{"formula": "gaseous Co(acac)(C2H4)", "case": "name: (acetylacetonato)(ethylene)cobalt", "xc": "ωB97M-V//ωB97X-D3(BJ)", "ΔE_relax (cation, neutral geometry → cation geometry) [eV]": -0.74}